Simulation summary

Q: What does ωB97M-V/SMD//B3LYP-D4 with no outer waters give for aqueous [Au(C10H13N2O8)(OH)]⁻ (distorted square pyramidal, singlet, ligand bound by 2 amine N and 2 carboxyl O, protonated at carboxyl O; ligand, in any protonation state: ethylenediaminetetraacetate)?
A: The min. WBI, Au–O(ligand carboxyl) is 0.38, the highest Au–O(carboxyl) Wiberg bond order is 0.41, the highest Au–amine N Wiberg bond index to the ligand is 0.40 and the Au–hydroxido Wiberg BO is 0.44.